* Ni4PtPdFe2 [No. 25], 1 + 1 superlattice: GGA-PBEsol average distance between Pt and its 12 nearest neighbours 2.596 angstrom